First-principles data

We ran r²SCAN+U on triclinic cesium copper cobalt fluoride (Cs2Cu3CoF10) (P-1) and found that its electrons per atom (filled shells, F 2p) is 5.7 and its band centre from the valence band top (filled shells, F 2p) is -3.74 eV.
When monoclinic rubidium sodium cobalt oxide (RbNaCoO3) (C2/c) is calculated with HSE06, the computed least direct gap is 2.18 eV.